Computed values

Task: estimate the PBEsol result for hexagonal Ta3AsSe2 (P-62m, #189).
Answer: density 12.56 g/cm³, energy above competing phases 187 meV/atom and states at Fermi level 0.53 per eV per atom

Task: estimate the r2SCAN result for orthorhombic GeBrF (Pna21, #33).
Answer: electronic permittivity by r2SCAN 3.58

Q: What does r2SCAN give for cubic Mg6CBi2 (Fm-3m, #225) (remark: with spin-orbit coupling)?
A: The energy above competing phases is 41 meV/atom.

Task: estimate the r2SCAN, at 300 K with vibrations result for BeGaBO4 (R3).
Answer: volume at 300 K with vibrations by r2SCAN 9.01 Å³ per atom

Q: What does r2SCAN give for MnFeB6 (Cm)?
A: The shear modulus is 193 GPa and the Young's modulus is 464 GPa.

Task: estimate the r2SCAN result for tetragonal Zr10Rh9CuSn2Bi8 (P-4, #81).
Answer: shear modulus 58 GPa and Young's modulus 151 GPa

Task: estimate the r2SCAN+rVV10 result for a (001)-oriented surface of orthorhombic KNaGa2Bi2Sb6 (Pmn21, #31).
Answer: surface energy 0.48 J/m²

Q: What does PBEsol give for tetragonal Pd4Au4Sb (I4/mmm, #139)?
A: The volume is 16.2 Å³ per atom.

Q: What does r2SCAN give for trigonal Ni11GaGe4Si2O24 (P-3m1, #164) (remark: the magnetic order is undecided)?
A: The magnetic moment is 0.50 μB per atom.

Task: estimate the HSE06 result for Sn3TeS5 (I212121).
Answer: theoretical least direct gap 1.82 eV

Task: estimate the r2SCAN+rVV10 result for orthorhombic CsCuGeTe3 (C2221, #20).
Answer: volume 34.2 Å³ per atom

Q: What does HSE06 give for monoclinic SrTh4V6O24 (C2, #5) (temperature: 300)?
A: The lattice thermal conductivity in its best direction at 300 K by the Boltzmann equation in HSE06 is 2.81 W/(m K), the mean lattice thermal conductivity with one isotope of each element at 300 K by the Boltzmann equation in HSE06 is 2.25 W/(m K), the share of the heat-carrying phonons' scattering that is by four-phonon collisions at 300 K by the Boltzmann equation in HSE06 is 4.3 %, the free path beyond which half of the heat is carried at 300 K by the Boltzmann equation in HSE06 is 27.9 nm, the lattice thermal conductivity along a at 300 K by the Boltzmann equation in HSE06 is 2.80 W/(m K) and the lattice thermal conductivity along b at 300 K by the Boltzmann equation in HSE06 is 1.90 W/(m K).